Computed values

r2SCAN meta-GGA gives a Zn atom (bonded to 4 O; 3.11 Å from the defect) at interstitial H (charge -1; as H on metal; nearest metals Zn at 1.6 Å, In at 2.6 Å, Zn at 2.7 Å, Ga at 3.1 Å and Zn at 3.1 Å) in amorphous multicomponent oxide with In, Ga and Zn cations in a mole ratio of 5:1:6 (remark: such values missed their lab check; a learned potential made the glass; usually not the lowest form at this charge; includes a lasting rearrangement of the glass) a quadrupole coupling C_Q of ⁶⁷Zn of 18.3 MHz and a field-gradient asymmetry η of 0.60.
DD-r²SCAN gives a substitutional Se impurity at the O site (SeO) in monoclinic Ga2O3 (on the O site with 4 Ga neighbours at a mean 2.01 Å, net spin 0 μB at charge +6 and 1 μB at charge +5) (remark: it has rearranged away from the named sites; one charge is never the lowest (negative U); an unsure charge correction; from an extrapolated curve; such values missed their lab check) a relaxation energy (charge +5, from the geometry of charge +6) of 2.27 eV and a Huang Rhys factor (charge +5, from the geometry of charge +6) of 65.
r²SCAN on r²SCAN+rVV10 geometries predicts that a C atom (bonded to 2 H, N and C; one of 2 alike) of intact adsorbed SiH3(NEt2) on hydroxylated m-HfO2(-111) with terminal and bridging OH coverages of 2.3 and 2.3 nm⁻² (coverage 0.76 per nm²) has a Bader charge of C (ground state) of 0.31 e, a Bader charge of C (with the core hole, counting its charge) of -0.79 e, an adsorbate's gain of Bader electrons with the core hole (which overstates the charge transfer) of 0.17 and a range of the initial-state C 1s shifts over the like atoms (highest less lowest) of 0.34 eV.
ωB97M-V//r²SCAN+rVV10 gives the reaction Al* + 3 F* + NH3(g) → Al vacancy + AlF2(NH2)(g) + HF(g) at a top Al atom (originally bonded to 3 O and 3 F) on F-terminated α-Al2O3(0001) (15.3 F/nm²) (1.37 nm² cell) (remark: r2SCAN+rVV10 missed its lab check on which materials etch) an overall reaction energy per atom removed of 5.49 eV.
rev-vdW-DF2 gives the reaction Ru(CO)5* → Ru(CO)4* + CO* on Al-terminated RuAl(100) precovered with 5.0 C2H5 per nm² (1.61 nm² cell) (remark: this method missed its lab check on clean surfaces' barriers) an activation barrier from the adsorbed reactant of 1.23 eV, an energy of the transition state relative to the gas-phase reactant of 0.54 eV and an energy of the transition state less that on the clean surface, both relative to the gas of 2.43 eV.
r²SCAN+rVV10 on rescaled r²SCAN geometries predicts that interstitial O in Ti2AlN in P63/mmc (under 1 bar of O2, if no compound forms) (remark: not checked against measurements; beyond the dilute limit, so only a formal value) has a log10 of the solubility in O atoms per host atom (100 °C) of 47.1, a log10 of the solubility in O atoms per host atom (400 °C) of 23.8 and a log10 of the solubility in O atoms per host atom (800 °C) of 13.0.
RPBE//r²SCAN+rVV10 predicts that the reaction HF(g) → HF(surface, split or whole) on rearranged form of amorphous Si3N4 with F and NH, after adsorbing 6.9 HF per nm² (1.16 nm² cell) (remark: not checked against measurements; a rebuilt layer, which a real surface needn't reach; its edge-sharing tetrahedra may be unusually reactive; one patch of a glass that a learned potential made) has a mean reaction energy (from zero up to this coverage) of -1.46 eV and a mean reaction energy (from 5.2 per nm² up to this coverage) of -1.35 eV.
r2SCAN meta-GGA gives a substitutional Au impurity at the In site (AuIn) in bixbyite In2O3 in Ia-3, cubic (on the In site with 6 O neighbours at a mean 2.18 Å, net spin 1 μB at charge +1 and 0 μB at charge 0, in a metastable form at charge 0) (remark: one charge is never the lowest (negative U)) a mass-weighted displacement ΔQ between the charge states (+1/0) of 2.79 amu^½ Å and a largest displacement of an atom between the charge states (+1/0) of 0.34 Å.
HSE06-D3(BJ)//r²SCAN+rVV10 predicts that the reaction CBr4(g) → CBr3* + Br* (dissociative adsorption; CBr3 goes to the Sb atom and Br to the In atom) at two bonded surface atoms (bare In and bare Sb) on clean (110) face of InSb (1.80 nm² cell) (remark: not checked against measurements) has an adsorption energy before reaction (negative if bound) of -0.82 eV and a reaction energy (from the separated reactants to the product) of -2.53 eV.
r²SCAN + Kubo-Greenwood on PBEsol geometries predicts that palladium atoms randomly occupying ruthenium lattice sites in Ru in P6_3/mmc, hexagonal (12.0 per 100 lattice sites, atoms at rest, averaged over directions) has a residual resistivity of 23.0 μΩ cm and a residual resistivity per defect concentration of 1.9 μΩ cm per % of sites.
r²SCAN+rVV10 predicts that MoO2Cl2 on C(111):H (diamond, one H per topmost C) (coverage 1.14 per nm², intact) (remark: not checked against measurements; the gap nearly closes, so it's sensitive to the cell and method) has an adsorption energy (negative if bound) of -0.40 eV.
HSE06 hybrid DFT predicts that a substitutional Al impurity at the Si site paired with a substitutional B impurity at the Si site (AlSi–BSi) in 4H-SiC (4H polytype, charge -1, spin 1/2, on the hexagonal site of Si and the quasi-cubic site of Si, about Cs symmetry, nucleus: C with 1 B at 1.60 Å, 2 Si at 1.86 to 1.87 Å and 1 Al at 2.02 Å, 3.19 Å from the atom with the most spin) has an isotropic ¹³C hyperfine coupling a of 14.6 MHz, an axial ¹³C hyperfine coupling b (A∥ = a + 2b) of 5.90 MHz, a net spin on the atom (in its Voronoi cell) of 0.057 electrons, a net s spin on the atom (in its PAW sphere) of 0.003 electrons and a net p spin on the atom (in its PAW sphere) of 0.033 electrons.